Q: What does RPBE//rev-vdW-DF2 give for CH3NC(CH3)(O)NCH3 on Ru(10-15) (remark: the same calculation in rev-vdW-DF2 missed its lab check)?
A: The formation energy relative to CH4(g), NH3(g), H2O(g) and H2(g) is 5.76 eV.

Task: estimate the RPBE//rev-vdW-DF2 result for PF2 surface species on an MoSi2(112) slab (tetragonal, Si-terminated) (remark: the same calculation in rev-vdW-DF2 missed its lab check).
Answer: reaction energy to form it from the gases HF, PH3 and H2 -0.72 eV

Task: estimate the rev-vdW-DF2 result for CH3N(CH)CH3 on Rh(111) (remark: this method missed its lab check).
Answer: reaction energy to form it from the gases CH4, NH3 and H2 1.97 eV

Task: estimate the r2SCAN+rVV10//rev-vdW-DF2 result for TiCpCl2 adsorbed on Si/Ti-terminated C54-TiSi2(131) (axes a < b < c) (remark: the same calculation in rev-vdW-DF2 missed its lab check).
Answer: energy of formation from Ti(s), CH4(g), HCl(g) and H2(g) -0.84 eV